DFT results

At the r2SCAN level, the (H(i) + N(i)) complex in monoclinic hafnium(IV) oxide (overall spin moment 0 μB when the defect charge is +2, 1 μB when it is +1, metastable arrangement when it is +2) (remark: a lower electronic state was found; one charge is never the lowest (negative U); such values missed their lab check) shows a relaxation energy (charge +2, from the geometry of charge +1) of 1.54 eV.